DFT results

r²SCAN run on BiSnPt6 (#139) finished: net magnetic moment μ = 0.00 μB/atom
r2SCAN+rVV10 run on GaLa4Te3 (#13) finished: net magnetic moment μ = 0.00 μB/atom
r²SCAN run on Y6WO12 (R-3) finished: net magnetic moment μ = 0.00 μB/atom
r²SCAN run on Ti3W (Fm-3m) finished: net magnetic moment μ = 0.54 μB/atom